Within HSE06 hybrid DFT, Na₂BaGeO₄ (I4̄2m) is found to have a heat of formation of -2.08 eV per atom. Ba₂CoO₄ (P2₁/c) was studied in r²SCAN+U, where its heat of formation equals -2.26 eV per atom. BaFe₂Si₂ (I4/mmm) was studied in r2SCAN meta-GGA, where its heat of formation equals -0.22 eV per atom. Within r2SCAN meta-GGA, ZrCoSi (Imm2) is found to have a heat of formation of -0.69 eV per atom. Within r2SCAN meta-GGA, Th₅Ge₃ (P6₃/mcm) is found to have a heat of formation of -0.65 eV per atom. Within r²SCAN+rVV10, M'-gadolinium tantalate is found to have a heat of formation of -3.57 eV per atom. Within r2SCAN meta-GGA, Ca₅Ge₃O₁₁ (P1̄) is found to have a heat of formation of -2.72 eV per atom. Na2Zn3SnP4 (Cm) was studied in r²SCAN+rVV10, where its heat of formation equals -0.41 eV per atom. YGa₇N₈ (Cm) was studied in r2SCAN meta-GGA, where its heat of formation equals -0.70 eV per atom. Within HSE06 hybrid DFT, Cu₄ZrS₄ (I4̄2m) is found to have a heat of formation of -0.76 eV per atom. Within r2SCAN meta-GGA, thallium pyrovanadate (P3̄m1) is found to have a heat of formation of -1.87 eV per atom. Within r2SCAN meta-GGA, magnesium peroxide (Pa3̄) is found to have a heat of formation of -1.89 eV per atom. When MgO2 (Pa-3) is measured, the formation enthalpy is -148.9 kcal/mol (298 K). CaNb₂O₄ (Pbcm) was studied in r²SCAN+rVV10, where its heat of formation equals -2.98 eV per atom. CdTeI (C2/m) was studied in HSE06+D3, where its heat of formation equals -0.46 eV per atom. Within r²SCAN+rVV10, Bi₇PtSb₂₄Se₄₈ (P1) is found to have a heat of formation of -0.29 eV per atom. Gd2Ni2O5 (P4/mmm) was studied in r²SCAN+U, where its heat of formation equals -2.39 eV per atom. NiCr₂Se₄ (Fd3̄m) was studied in r2SCAN meta-GGA, where its heat of formation equals -0.68 eV per atom. Within r2SCAN meta-GGA, NaSr₄B₃N₆ (Im3̄m) is found to have a heat of formation of -1.27 eV per atom. Within r²SCAN+rVV10, SrAg₆Ga₂ (P4/mmm) is found to have a heat of formation of -0.17 eV per atom. NiTeO₄ (P2₁/c) was studied in r²SCAN+U+rVV10, where its heat of formation equals -1.22 eV per atom. cobalt aluminate spinel was studied in r²SCANh, where its heat of formation equals -2.84 eV per atom. In the lab, CoAl2O4 (Fd-3m) shows a formation enthalpy of -1948.9 kJ/mol, or -2.8856 eV/atom (298 K). Mg₅Rh₃ (I4/mmm) was studied in r2SCAN meta-GGA, where its heat of formation equals -0.43 eV per atom. BaCa₇F₁₆ (Fm3̄m) was studied in r2SCAN meta-GGA, where its heat of formation equals -4.21 eV per atom. CaMg₁₅Zn₁₆S₃₂ (I4̄m2) was studied in r²SCANh, where its heat of formation equals -1.34 eV per atom. Within r²SCAN+rVV10, Cd₃O₂S (Cc) is found to have a heat of formation of -1.03 eV per atom. Bi₃Nb₁₂SbO₃₆ (Cm) was studied in r²SCANh, where its heat of formation equals -2.60 eV per atom. Ta₃SeI₃Br₄ (P3m1) was studied in rev-vdW-DF2, where its heat of formation equals -0.73 eV per atom. Within r²SCAN+U, Fe₂Te₄O₁₁ (P2₁/c) is found to have a heat of formation of -1.32 eV per atom. Co₄Ni₃ (P6₃/m) was studied in r2SCAN meta-GGA, where its heat of formation equals 0.01 eV per atom. Within r2SCAN meta-GGA, Rh₅Ga₂Ge (Pbam) is found to have a heat of formation of -0.56 eV per atom. Mg₃₂TaNb₁₅O₇₂ (P3) was studied in r2SCAN meta-GGA, where its heat of formation equals -3.01 eV per atom. Within r2SCAN meta-GGA, cubic aluminum phosphide (without spin polarization) is found to have a heat of formation of -0.75 eV per atom. As measured, AlP (zinc blende, F-43m) has a formation enthalpy of -167 kJ/mol (298 K).